* amorphous SiO2 with 4.1 F per nm², etch step (*O)SiF3 + CH3F(g) → *OCH3 + SiF4(g) (CH3F breaking the last Si-O back bond; once the site has reacted with 2 HF), at the Si that starts bonded to F at 1.56, F at 1.57, F at 1.57 and O at 1.60 Å, whose 1.60 Å bond breaks, 1.45 nm² cell: HSE06-D3(BJ)//r²SCAN+rVV10 with a CCSD(T) cluster correction (remark: not checked against measurements; one patch of a glass that a learned potential made; one site of one small amorphous model; the surface is metastable, as it has a lower form) adsorption energy E_ads before reaction (negative = exothermic) -0.34 eV, ΣE(isolated products) − ΣE(isolated reactants) -0.06 eV, energy of the adsorbed products relative to the separated reactants -0.04 eV, desorption energy of the gas-phase product -0.02 eV